Computed values

* an isolated pair of neutral Sb and La atoms, lowest electronic state found, relative to the separate atoms: scalar-relativistic CCSD(T) (remark: not checked against measurements) energy relative to the separated atoms at R = 1.8 Å 16.46 eV, energy relative to the separated atoms at R = 2 Å 6.278 eV, energy relative to the separated atoms at R = 2.2 Å 1.124 eV, energy relative to the separated atoms at R = 2.4 Å -1.454 eV, energy relative to the separated atoms at R = 2.6 Å -2.490 eV
* isolated neutral Na–Mg atom pair, lowest electronic state found, relative to the separate atoms: scalar-relativistic r2SCAN (remark: not checked against measurements) energy relative to the separated atoms at R = 1.4 Å 8.570 eV, energy relative to the separated atoms at R = 1.5 Å 6.602 eV, energy relative to the separated atoms at R = 1.6 Å 5.215 eV, energy relative to the separated atoms at R = 1.8 Å 3.365 eV, energy relative to the separated atoms at R = 2 Å 2.073 eV, energy relative to the separated atoms at R = 2.2 Å 1.173 eV
* an isolated pair of neutral La atoms, lowest electronic state found, relative to the separate atoms: scalar-relativistic Hartree-Fock (remark: not checked against measurements) energy relative to the separated atoms at R = 2.4 Å 1.504 eV, energy relative to the separated atoms at R = 2.6 Å 0.278 eV
* an isolated pair of neutral Ge and In atoms, lowest electronic state found, relative to the separate atoms: scalar-relativistic PBE0 (remark: not checked against measurements) energy relative to the separated atoms at R = 1.4 Å 28.36 eV, energy relative to the separated atoms at R = 1.5 Å 18.21 eV, energy relative to the separated atoms at R = 1.6 Å 11.52 eV, energy relative to the separated atoms at R = 1.8 Å 4.054 eV, energy relative to the separated atoms at R = 2 Å 0.652 eV, energy relative to the separated atoms at R = 2.2 Å -1.212 eV